Simulation summary

According to rVV10, a sheet of WMoTe4 (Pmma) (2 layers) has an EA of 3.93 eV.
According to PBEsol, BaMoS4(001) surface (I41/a, tetragonal) (16.2 Å slab) has an EA of 4.65 eV.
According to AM05, the (11-20) surface of SnGe2Se3 (P3m1) (4.0 Å film) has an EA of 3.69 eV.
At the r2SCAN level, NiP2O6(11-20) surface (P-31m, trigonal) (9.0 Å slab) (remark: not the ground state) shows an EA of 5.41 eV.
At the HSE06@PBE level, HfZrO4(110) surface (I41/a, tetragonal) (3.6 Å slab) shows an EA of 1.70 eV.
At the PBE level, B1 LiBr(001) surface (13.8 Å slab) shows an EA of 1.77 eV.
According to r2SCAN, the (11-20) surface of InGaP2 (P3m1) (10.0 Å film) has an EA of 3.81 eV.
According to PBE, the (11-20) surface of GeSi5 (P3m1) (7.8 Å film, hydrogen-capped) has an EA of 3.49 eV.
According to vdW-DF, B1 MgO(001) surface (6.4 Å slab) has an EA of 1.61 eV. In the lab, MgO (Fm-3m) shows an electron affinity of 1 eV.
At the RPBE+D3 level, InGaNSb(11-20) surface (P3m1, trigonal) (7.7 Å slab) shows an EA of 4.20 eV.
At the PBE+D3(BJ) level, a two-dimensional crystal of MoSSe (P63mc, hexagonal) (number of layers: 4) (remark: doubtful) shows an EA of 3.55 eV.
According to LDA, ferroelectric LiNbO3(11-20) surface (R3c, rhombohedral) (10.1 Å slab) has an EA of 4.18 eV. In experiments on LiNbO3 (R3c), the electron affinity is 1.5 eV.
According to PBEsol, BaAg2SnSe4(001) surface (I222, orthorhombic) (4.3 Å slab) has an EA of 4.15 eV.
According to PBE, a two-dimensional crystal of ZrSSe has an EA of 5.18 eV.
At the r2SCAN level, SiGe(10-10) surface (R-3m, rhombohedral) (6.9 Å thick hydrogen-passivated film) shows an EA of 3.34 eV.
According to r2SCAN, Na2Te(111) surface (Fm-3m, cubic) (16.4 Å slab) has an EA of 1.42 eV.
At the PBE+D3(BJ) level, a two-dimensional crystal of In2SeS (P-3m1, trigonal) (number of layers: 2) shows an EA of 4.78 eV.
At the HSE06@PBE level, LiAlS2(11-20) surface (P3m1, trigonal) (11.3 Å slab) shows an EA of 3.27 eV.
According to PBE, PbFCl-type YOCl(100) surface (7.8 Å slab) has an EA of 1.77 eV.
According to PBE0@PBE, AlHfN2F(11-20) surface (P-6m2, hexagonal) (11.6 Å slab) has an EA of 2.70 eV.
At the r2SCAN level, NaFeO2(11-20) surface (R-3m, rhombohedral) (5.7 Å slab) (remark: doubtful) shows an EA of 3.64 eV.
According to HSE03, a two-dimensional crystal of MgZnBr4 has an EA of 3.12 eV.
At the LDA level, the (010) surface of InSc2N3 (Immm) (9.1 Å film) shows an EA of 3.32 eV.
According to WC, GaAl4P3As2(11-20) surface (R3m, rhombohedral) (3.9 Å slab) has an EA of 3.67 eV.
At the LAK level, the (010) surface of TlTaS3 (Pnma) (5.3 Å film) shows an EA of 4.93 eV.
At the HSE06@PBE level, cubic AlAs(110) surface (18.2 Å slab) shows an EA of 4.11 eV. As measured, AlAs (zincblende, F-43m) has an electron affinity of 3.5 eV (298 K).
At the PBEsol level, MgSiN2(11-20) surface (R3m, rhombohedral) (9.2 Å slab) shows an EA of 3.15 eV.
According to LDA, the (100) surface of CaFe2PAs (I4mm) (3.9 Å film) (remark: doubtful) has an EA of 4.82 eV.
At the PBE level, MgC2(001) surface (I4/mmm, tetragonal) (11.3 Å slab) shows an EA of 4.36 eV.
At the PBEsol level, the (10-10) surface of wurtzite AlN (P63mc) (8.1 Å film) shows an EA of 3.16 eV. Measurements on AlN (P63mc) find an electron affinity of 1.9 eV.
At the PBE level, the (11-20) surface of MgCd2SeTe2 (P3m1) (9.1 Å film) shows an EA of 3.85 eV.
At the RPBE level, ScAlN2(10-10) surface (R-3m, rhombohedral) (5.3 Å slab) shows an EA of 3.86 eV.